When V₆RhPd [Pm3̄, cubic] is calculated with DFT (r2SCAN), the formation energy is -0.3 eV atom⁻¹.
We ran DFT (r2SCAN) on BaCaO₂ [Pnma, orthorhombic] and found that its formation energy is -2.9 eV atom⁻¹.
We ran r²SCAN+rVV10 on CuHg₂GaSe₄ [I4̄2m, tetragonal] and found that its formation energy is -0.4 eV atom⁻¹.
When LiTiTe₂ [P3̄m1, trigonal] is calculated with DFT (r2SCAN), the formation energy is -1.0 eV atom⁻¹.
We ran r²SCAN+U on MnB₂O₄ [P2₁/c, monoclinic] and found that its formation energy is -2.5 eV atom⁻¹.
We ran DFT (r2SCAN) on ZrSe2 [P21/m] and found that its formation energy is -1.5 eV atom⁻¹.
We ran r²SCAN+rVV10 on TlAgI₂ [I4/mcm, tetragonal] and found that its formation energy is -0.5 eV atom⁻¹.
When Al₂TeSe₂ [I4₁md, tetragonal] is calculated with r²SCAN+rVV10, the formation energy is -0.9 eV atom⁻¹.
When BaLaCrO₄ [I4mm, tetragonal] is calculated with r²SCAN+U, the formation energy is -3.1 eV atom⁻¹.
We ran DFT (r2SCAN) on LuCu₂O₄ [I4₁/a, tetragonal] and found that its formation energy is -1.9 eV atom⁻¹.
We ran DFT (r2SCAN) on Ni₃Ga₄ [Ia3̄d, cubic] and found that its formation energy is -0.4 eV atom⁻¹.
When BaPtTeO₆ [P312, trigonal] is calculated with DFT (r2SCAN), the formation energy is -1.6 eV atom⁻¹.
We ran r²SCAN+rVV10 on BaLaAuSe2S [Cmcm] and found that its formation energy is -1.8 eV atom⁻¹.
When K₃Ta₃O₆(BO₃)₂ [P6̄2m, hexagonal] is calculated with DFT (r2SCAN), the formation energy is -2.9 eV atom⁻¹.
When AgBi₂RhO₆ [R3, rhombohedral] is calculated with DFT (r2SCAN), the formation energy is -0.9 eV atom⁻¹.
We ran DFT (r2SCAN) on Rb₂Sr(SeO₄)₂ [R3̄m, rhombohedral] and found that its formation energy is -1.7 eV atom⁻¹.